{"formula": "interstitial O in amorphous In-Ga-Zn oxide (In:Ga:Zn = 1:1:2)", "case": "at a site where it rests at charge 0 as a peroxide ion, with O bonded to Ga at 2.13 Å, Zn at 2.16 Å, In at 2.22 Å, and O bonded to Ga at 1.91 Å, Zn at 2.10 Å, Zn at 2.11 Å, Fermi level at the conduction band minimum, against ½O2", "xc": "HISS", "remark": "a learned potential made the glass; not checked against measurements, and a related check on crystals missed; one site in one model; includes a lasting rearrangement of the glass", "formation energy at charge -2 [eV]": -1.64}
{"formula": "CCHCC(ads) on PtSi(011) (b < a < c setting) with outermost Si layer", "xc": "rev-vdW-DF2", "remark": "this method missed its lab check", "E_form using CH₄ gas and H₂ gas as references [eV]": 7.10}
{"formula": "Ru(C2H5)Cp adsorbed on Ru(10-11)", "xc": "rev-vdW-DF2", "remark": "this method missed its lab check", "reaction energy of formation from solid ruthenium, gaseous CH₄ and gaseous H₂ [eV]": 5.27}
{"formula": "CNH2 adsorbed on Co(0001)", "xc": "optB88-vdW//rev-vdW-DF2", "remark": "the same calculation in rev-vdW-DF2 missed its lab check", "E_f [CH₄(g)/NH₃(g)/H₂(g) reference] [eV]": 1.06}
{"formula": "SiH₃SiH on Ni-terminated delta-Ni₂Si(100) (axes b < a < c)", "xc": "rev-vdW-DF2", "remark": "this method missed its lab check", "E_form using SiH₄ gas and H₂ gas as references [eV]": -2.32}
{"formula": "N on O's site in amorphous Ga-Zn oxide (Ga:Zn = 1:5)", "case": "at an O site originally bonded to Ga at 1.82 Å, Zn at 1.96 Å, Zn at 2.02 Å, Zn at 2.38 Å, Fermi level at the conduction band minimum, against ½N2 and ½O2", "xc": "HISS", "remark": "a learned potential made the glass; not checked against measurements, and a related check on crystals missed; a single hole may be bound too weakly; one site in one model", "formation energy at charge 0 [eV]": 4.41}
{"formula": "Ni(CH3C(O)CHC(CH2)O) adsorbed on Ni/Si-terminated NiSi(010) (axes b < a < c)", "xc": "optB88-vdW//rev-vdW-DF2", "remark": "the same calculation in rev-vdW-DF2 missed its lab check", "E_f (vs. Ni(s), CH₄(g), H₂O(g), H₂(g)) [eV]": 3.35}
{"formula": "Me-amd adsorbed on Rh(111)", "case": "Me-amd: N,N'-dimethylacetamidinate", "xc": "rev-vdW-DF2", "remark": "this method missed its lab check", "E_f [CH₄(g)/NH₃(g)/H₂(g) reference] [eV]": 2.96}
{"formula": "Mo((CH3)3CN)2(C2H4)Cl adsorbed on Mo(110)", "xc": "optB88-vdW//rev-vdW-DF2", "remark": "the same calculation in rev-vdW-DF2 missed its lab check; some starts fell apart, so it may be short-lived", "formation energy w.r.t. Mo(s) + CH₄(g) + NH₃(g) + HCl(g) + H₂(g) [eV]": 2.39}
{"formula": "CH₃C(C)CH₃ on W(110)", "xc": "optB88-vdW//rev-vdW-DF2", "remark": "the same calculation in rev-vdW-DF2 missed its lab check", "E_form using CH₄ gas and H₂ gas as references [eV]": 2.08}
{"formula": "one added water molecule (whole or as two hydroxyls) in amorphous InGaZnO4 of low density (5.24 g/cm³)", "case": "at a site beside a void where it rests at charge 0 as two hydroxyls, with O bonded to Zn at 2.10 Å, Zn at 2.25 Å, In at 2.26 Å, and O bonded to Ga at 1.93 Å, Zn at 1.95 Å, Fermi level at the conduction band minimum, against water vapour", "xc": "HSE06 (relaxed in HSE06)", "remark": "a learned potential made the glass; not checked against measurements, and a related check on crystals missed; without dispersion; one site in one model", "formation energy at charge 0 [eV]": -0.83}
{"formula": "Si vacancy close to the Si(001)/SiO₂ interface in model no. 3", "case": "in Si, d = 8.8 Å from interface 2, site CN = 4 (Si), E_F − E_V(Si) = 0, referenced to Si", "xc": "HISS", "remark": "one site in one model; a nearby site is lower; a lower state of another sort isn't counted; the defect moves or rebonds away from this site; the carrier is trapped on other atoms nearby; not checked against measurements", "formation energy of the defect with charge q = -2 [eV]": 6.83}
{"formula": "interstitial F in amorphous In-Ga-Zn oxide (In:Ga:Zn = 2:1:3)", "case": "at a site where it rests at charge -1 as a fluoride ion, with F bonded to Zn at 2.02 Å, In at 2.14 Å, Zn at 2.40 Å, Fermi level at the conduction band minimum, against ½F2", "xc": "hybrid DFT (HSE06)", "remark": "a learned potential made the glass; not checked against measurements; one site in one model", "formation energy at charge -1 [eV]": -3.28}
{"formula": "an O vacancy near the interface of amorphous Al2O3 on amorphous In3GaZn2O8", "case": "2.6 Å into the amorphous In3GaZn2O8 from interface 1, at a site bonded to 3 In + 1 Zn, Fermi level at the VBM of amorphous In3GaZn2O8, against O2 molecules", "xc": "HISS", "remark": "one site in one model; the defect moves or rebonds away from this site; a lower structure may be missing; not checked against measurements", "formation energy of the defect with charge q = +2 [eV]": -1.81}
{"formula": "Cl occupying the oxygen site in amorphous 1:2:1 In-Ga-Zn oxide", "case": "originally four-coordinate O site, 1.99 Å to Zn, 2.16 Å to In, 2.18 Å to Ga, 2.23 Å to In, Fermi level at the bottom of the conduction band, ½Cl₂ and ½O₂ as references", "xc": "HISS", "remark": "a learned potential made the glass; not checked against measurements; one site in one model", "formation energy at charge +1 [eV]": 2.30}
{"formula": "one F atom replacing one O atom in a-In₂O₃", "case": "n-type limit (E_F at the CBM), ½F₂ and ½O₂ reservoirs, O site with pre-defect bonds to In of 2.06, 2.13, 2.21 and 2.44 Å", "xc": "hybrid DFT (HSE06)", "remark": "a learned potential made the glass; not checked against measurements; one site in one model; the ion has left its site, so it's more like an interstitial near a neutral vacancy; includes a lasting rearrangement of the glass", "formation energy at charge -1 [eV]": 1.43}
{"formula": "cyclic surface species [C(CH₂CH₃)(SiI)CHCHCHCH] on the Si termination of CoSi₂(111)", "xc": "r2SCAN+rVV10//rev-vdW-DF2", "remark": "the same calculation in rev-vdW-DF2 missed its lab check", "formation energy (gas-phase reference states: CH₄, SiH₄, HI, H₂) [eV]": 5.62}
{"formula": "interstitial H near the interface of Si4O5N2 on Si(001)", "case": "1.3 Å into the Si from interface 1, bonded to 1 Si at charge +1, bonded to 1 Si at charge -1, Fermi level at the VBM of Si, against H2 molecules", "xc": "DFT (r2SCAN)", "remark": "one site in one model; includes a wider rearrangement of the stack; its depth differs with its charge; not checked against measurements", "formation energy of the defect with charge q = +1 [eV]": 0.13}
{"formula": "a Si vacancy near the interface of SiO2 on Si0.75Ge0.25(001) strained to Si", "case": "4.8 Å into the Si0.75Ge0.25 from interface 2, at a site bonded to 1 Ge + 3 Si, Fermi level at the VBM of Si0.75Ge0.25, against Si", "xc": "DFT (r2SCAN)", "remark": "one site in one model; a nearby site is lower; a lower state of another sort isn't counted; not checked against measurements", "formation energy of the defect with charge q = +1 [eV]": 3.53, "formation energy of the defect with charge q = 0 [eV]": 3.29, "formation energy of the defect with charge q = -1 [eV]": 3.58}
{"formula": "SiH₃SiH₂ adsorbed on the (131) surface of C54-phase TiSi₂ with mixed Si/Ti termination (lattice parameters a < b < c)", "xc": "rev-vdW-DF2", "remark": "this method missed its lab check; an adsorbate has partly split", "E_form using SiH₄ gas and H₂ gas as references [eV]": -2.00}
{"formula": "CH₃NCHO on Cu(111)", "xc": "r2SCAN+rVV10//rev-vdW-DF2", "remark": "the same calculation in rev-vdW-DF2 missed its lab check", "formation energy (gas-phase reference states: CH₄, NH₃, H₂O, H₂) [eV]": 2.34}
{"formula": "CCHCC adsorbed on Al/Ir-terminated IrAl(110)", "xc": "r2SCAN+rVV10//rev-vdW-DF2", "remark": "the same calculation in rev-vdW-DF2 missed its lab check", "E_form using CH₄ gas and H₂ gas as references [eV]": 7.09}
{"formula": "O vacancy close to the interface between SiO₂ and the underlying Si₃N₄", "case": "2-coordinated site (all Si) in a-SiO₂, 1.5 Å away from interface 1, E_F at the top of the a-Si₃N₄ valence band, μ set by molecular O₂", "xc": "HISS", "remark": "one site in one model; the carrier is trapped on other atoms nearby; not checked against measurements", "formation energy of the defect with charge q = +1 [eV]": 5.96}
{"formula": "cyclo[CCCHCHCH] adsorbed on Al-terminated γ-TiAl(110)", "xc": "optB88-vdW//rev-vdW-DF2", "remark": "the same calculation in rev-vdW-DF2 missed its lab check", "E_form using CH₄ gas and H₂ gas as references [eV]": 5.29}